Calculated properties

cubic AsGa, chromium-on-gallium substitution ($\mathrm{Cr_{Ga}}$), charge -1, spin 2, about Cs symmetry, nucleus: As with 3 Ga at 2.41 to 2.44 Å and 1 Cr at 2.48 Å, 2.48 Å from the atom with the most spin | DD-PBE0 on HSE06 geometries | quadrupole coupling constant e²qQ/h of ⁷⁵As -73.7 MHz | integrated spin magnetization in the atom's Voronoi volume -0.050 electrons